First-principles data

Formula  Symmetry  Functional  net magnetic moment μ [Bohr magnetons per atom]
Mn₂BS₄  Fd3̄m, cubic  DFT-PBE  0.43